Crystal, Method, Remark, Thermochemical threshold energy at 0 K [eV]
ion-pair production in the gas phase (e + SbOF3 → SbF3⁺ + O⁻ + e), ωB97M-V//ωB97X-D3(BJ), "not checked against measurements; unsure, as CCSD(T) disagrees", 12.30